First-principles data

r²SCAN+rVV10 run on tantalum tungsten molybdenum silicide TaWMo2Si8 in Cmm2, (010) surface, 7.9 Å film finished: density of states within about 0.2 eV of the Fermi level = 0.383 states/eV per atom
PBE+D3(BJ) run on molybdenum(IV) selenide in P63/mmc, P-for-Se substitution (P_Se), under -3% of biaxial strain in the (0001) plane, 6.25% P finished: lattice constant a = 3.180 Å, lattice constant c = 12.63 Å, mean distance from the doped site to its 3 nearest neighbours = 2.391 Å, change in volume per atom = -1.834 %
PBE+D3(BJ) run on ordered MoSe0.5Te1.5 in Pm finished: energy of formation = -0.32 eV/atom
r2SCAN meta-GGA run on Zr-Ti compound ZrTi2 in P-6m2, Ta-for-Zr substitution (Ta_Zr), 1 in 12 finished: lattice constant a = 4.731 Å, lattice constant c = 2.913 Å, mean distance from the doped site to its 11 nearest neighbours = 2.926 Å, change in volume per atom = -0.675 %
GGA-PBE run on thortveitite (Sc2Si2O7) in C2/m, Ga substituting for Si, 1 in 6 finished: net spin moment of the cell = 1 μB, largest spin moment on one atom = 0.306 μB
r²SCAN+D3(BJ) run on aluminum indium oxide AlInO3 in R3c (remark: doubtful: it includes the strain energy of another functional's geometry) finished: energy of mixing from In2O3 and Al2O3 in the R-3c structure = 44.44 meV/atom
GGA-PBE run on magnesium metasilicate in C2/m finished: mean electron mass = 0.38 m_e
SCAN run on Al2NP (11-20) surface in P3m1, 5.2 Å film finished: ionization energy = 5.61 eV
r2SCAN meta-GGA run on full-Heusler Co2ZrGa in Fm-3m, (110) surface, 8.5 Å film finished: density of states within about 0.2 eV of the Fermi level = 0.545 states/eV per atom, spin polarisation near the Fermi level = 7.15 %, largest spin moment on one atom = 0.932 μB
AM05 run on dipalladium silicide in Fm-3m (remark: doubtful: the average over energy may be far from the value at the Fermi level itself, and can even change the other way) finished: density of states within about 0.4 eV of the Fermi level = 0.453 states/eV per atom
GGA-PBEsol run on CeCu2Ge2 in I4/mmm, (100) surface, 4.1 Å film finished: surface energy = 1.53 J/m2
GGA-PBEsol run on K2TlLi3I3Br3 in Cm finished: mean electronic relative permittivity = 3.916, long-wavelength refractive index (mean over directions) = 1.979
DFT-LDA run on monoclinic GaAlO3 finished: lattice constant a = 11.91 Å, lattice constant b = 2.937 Å, lattice constant c = 5.680 Å, density = 4.987 g/cm³, mean distance to the nearest neighbour = 1.832 Å, β of the conventional cell = 104.2 °
MS2 run on 3C-aluminium nitride (110) surface, 6.2 Å film finished: ionization energy = 5.78 eV; vs observed: AlN (P63mc): ionisation energy = 9.5 eV (air-exposed epitaxial film, unchanged after sputter and anneal, synchrotron ARUPS)
GGA-PBE run on ordered Mg0.8Zn0.2O in C2/m, F-for-O substitution (F_O) (next to 4 Mg and 2 Zn), 1 in 15 finished: calculated widest gap near the Fermi level = 2.841 eV, calculated gap between filled and empty levels = 0.000 eV
RPBE run on rutile manganous fluoride finished: largest spin moment on one atom = 4.589 μB; vs observed: ordered moment = 5 μB (rutile, for Mn)
DFT-LDA run on Ti2CN in Pmmn, neutral interstitial H atom (H_i), 32-atom cell, from the pure elements (remark: doubtful: it includes the strain energy of another functional's geometry) finished: defect formation energy = 0.96 eV
WC run on B20 cobalt monosilicide (001) surface, 4.4 Å film (remark: doubtful: it includes the strain energy of another functional's geometry) finished: surface energy = 2.31 J/m2
MS2 run on Co4SbAs3S4 in R3 (remark: doubtful: it includes the strain energy of another functional's geometry) finished: energy of formation = -0.56 eV/atom
GGA-PBEsol run on ZrGe2 in Cmcm, (001) surface, 5.7 Å film finished: surface energy = 1.54 J/m2
GGA-PBE run on kyanite (Al2SiO5) in P-1, Ge substituting for Si (site 2 of 2), 1 in 4 (remark: doubtful: it includes the strain energy of another functional's geometry) finished: substitution energy = 3.27 eV
PBE+D3(BJ) run on TiMoS3Se in P3m1, neutral H interstitial, 24-atom cell (remark: doubtful: the average over energy may be far from the value at the Fermi level itself, and can even change the other way) finished: density of states within about 0.4 eV of the Fermi level = 0.238 states/eV per atom
GGA-PBEsol run on Cu3Au-type PdAu3 (111) surface, 4.7 Å film finished: surface energy = 1.25 J/m2
GGA-PBE run on elemental silicon in Ia-3, Sn on a lattice site (Sn_Si), 1 in 32 finished: lattice constant a = 6.698 Å, mean distance from the doped site to its 4 nearest neighbours = 2.605 Å, change in volume per atom = 1.899 %
r2SCAN meta-GGA run on Sn2PbGe8Si3 in Cm finished: calculated band gap = 0.00 eV
GGA-PBE run on Ni-Cu-In-Au compound Ni6CuIn2Au3 in Pmm2 finished: density of states within about 0.4 eV of the Fermi level = 0.799 states/eV per atom
DFT-LDA run on MgSiN2, (110) film, about 10 Å thick (on the ordered crystal's own axes), with Hg for the outermost Mg finished: ionization energy = 5.51 eV
HSEsol run on B1 zinc monoxide (001) surface, 8.5 Å film finished: calculated smallest direct gap = 3.768 eV; vs observed: bulk ZnO (wurtzite, P63mc): band gap = 3.37 eV (bulk)
r2SCAN meta-GGA run on GeBiInSe4, isolated sheet finished: calculated band gap = 0.94 eV
rev-vdW-DF2 run on GeSb2Te4 in R3m finished: lattice constant a = 4.288 Å, lattice constant c = 41.13 Å, density = 6.288 g/cm³, mean distance to the nearest neighbour = 2.994 Å, mean spacing of the layers = 13.71 Å; vs observed: GeSb2Te4 (stable, layered, R-3m): density = 6.467 g/cm³ (calculated from lattice parameters)
r2SCAN meta-GGA run on Ge2BiSb3Te8 in Pm, isolated sheet, 1 layer (remark: doubtful) finished: electron affinity = 4.71 eV
GGA-PBEsol run on InSb in Imm2, (100) surface, 14.0 Å film finished: surface energy = 0.45 J/m2